DFT results

The initial uptake of MoO2Cl2 with no inhibitor on amorphous MoO3 with 4.1 OH per nm² (a model of molybdenum's native oxide) versus amorphous HfO2 with 6.7 OH per nm² (precursor at 10 Pa) was studied in transition-state theory on HSE06-D3(BJ)//r2SCAN+rVV10 (no better than guessing on published processes) (remark: r2SCAN+rVV10 missed its lab check on sticking probabilities; first steps on ideal surfaces, not a film's selectivity; one patch of a glass that a learned potential made; the limits are for a further step that takes 1 s or no time; this approach missed its lab check on selectivity; uptake on oxidised Mo is rough), where its lower limit of log10 of the uptake rate on oxidised Mo over that on HfO2 (250 °C) equals -7.9, its lower limit of log10 of the uptake rate on oxidised Mo over that on HfO2 (400 °C) equals -7.1, its lower limit of log10 of the uptake rate on oxidised Mo over that on HfO2 (550 °C) equals -6.5, its upper limit of log10 of the uptake rate on oxidised Mo over that on HfO2 (250 °C) equals -2.8, its upper limit of log10 of the uptake rate on oxidised Mo over that on HfO2 (400 °C) equals -3.1 and its upper limit of log10 of the uptake rate on oxidised Mo over that on HfO2 (550 °C) equals -3.3.